At the HSEsol level, LaLuN2 (R-3m) shows a magnetic moment per atom of 0.00 Bohr magnetons per atom.
According to PBE, TiKF5 (No. 20) has a ΔHf of -3.32 eV per atom.
At the r2SCAN+rVV10 level, WSeBr3 (No. 12) shows a magnetic moment per atom of 0.00 Bohr magnetons per atom.
According to PBE, L21 GaNbCo2 has a max. atomic moment of 1.04 μB, a μ_0M_s of 0.44 T, an unsigned degree of spin polarisation at EF of 100 % and an energy advantage of parallel spin alignment over the best alternative arrangement of 73 meV per magnetic atom. Experiment gives it a saturation moment per atom of 0.347 μB (L2_1).
According to HSE06, potassium dicyanamide (No. 146) has a calculated lowest direct bandgap of 3.60 eV.
At the r2SCAN+U level, Ca2MnSF4 (P63/mmc) shows a density ρ of 3.23 g/cm³ and an energy relative to the most stable decomposition products of 76 meV atom⁻¹.
According to r2SCAN+D4, HSBr (No. 4) has a ΔHf of -0.06 eV per atom.
At the r2SCAN+rVV10 level, Be2RbCN3 (No. 51) shows a modulus of rigidity of 43 GPa and a Young's modulus of 110 GPa.
According to PBE, RhTa3B4 (No. 12) has a magnetic moment per atom of 0.00 Bohr magnetons per atom.
According to r2SCAN+U, NiBaSiO4 (No. 33) has a density ρ of 4.75 g/cm³ and an energy relative to the most stable decomposition products of 57 meV atom⁻¹.
At the r2SCAN level, KTeO3 (No. 46) shows a calculated lowest direct bandgap of 2.42 eV.
According to PBE0, Li3ScF6 (P-3c1) has an atomic volume of 10.7 A^3/atom.